Computed values

- yttrium telluride Y5Te8 (C2/m): r2SCAN+rVV10 mean Bader charge on yttrium atoms 1.84 e, mean Bader charge on tellurium atoms -1.15 e
- Pd4Pt4Ag (I4/mmm): r²SCAN absorption cross section per particle volume (C_abs/V) for a small sphere immersed in water, 400 to 700 nm 14 μm²/μm³, absorption cross section per particle volume (C_abs/V) for a small sphere immersed in water, 700 to 1350 nm 2.3 μm²/μm³
- Ca2Ni4ZnGa3 (P-4m2): r²SCAN unsigned quadrupole coupling constant (QCC) of Zn 5.10 MHz, highest pure quadrupole resonance frequency of zinc 1.53 MHz
- lanthanum platinum telluride La2PtTe (R-3m): r2SCAN+rVV10 La–Pt nearest-neighbor distance 2.98 Å, La–Te nearest-neighbor distance 3.32 Å
- Mn2RhIr6 (C2/m): r²SCAN heat of formation -0.20 eV atom⁻¹
- NiCu5Zn2 intermetallic (P4/mmm): r²SCAN free-carrier plasma frequency 7.42 eV, vF,rms 8.37 ×10⁵ m/s, interconnect figure of merit ρλ 7.71 ×10⁻¹⁶ Ω m², lowest free-carrier plasma energy 7.11 eV, maximum Drude plasma frequency 7.57 eV, ρ × λ (best axis) 7.58 ×10⁻¹⁶ Ω m²
- cesium silver scandium fluoride Cs3Ag2ScF9 (P-3m1): r²SCAN magnetization M 0.07 μ_B/atom
- Sr4La2Sb3O2 (I4/mmm): r2SCAN+rVV10 single-crystal elastic constant C11 82.3 GPa, single-crystal elastic constant C12 37.9 GPa, single-crystal elastic constant C13 28.5 GPa, single-crystal elastic constant C33 116 GPa, single-crystal elastic constant C44 25.1 GPa, single-crystal elastic constant C66 42.3 GPa
- Pt13Ag3 intermetallic (Amm2): r²SCAN minimum Ag–Ag interatomic distance 2.74 Å, minimum Pt–Pt interatomic distance 2.76 Å
- magnesium manganese ruthenium carbide MgMn2RuC (P4/mmm): r²SCAN bulk resistivity times mean free path along the axis where the product is largest 21.2 ×10⁻¹⁶ Ω m²
- tantalum platinum selenide TaPt2Se3 (P21/m): r2SCAN+rVV10 total DOS at the Fermi energy calculated with SOC 0.37 per eV per atom
- Rh4Ir5 intermetallic (I4/mmm): r²SCAN free-carrier plasma frequency 7.84 eV, vF,rms 5.78 ×10⁵ m/s, interconnect figure of merit ρλ 4.99 ×10⁻¹⁶ Ω m², lowest free-carrier plasma energy 7.83 eV, maximum Drude plasma frequency 7.85 eV, ρ × λ (best axis) 4.90 ×10⁻¹⁶ Ω m²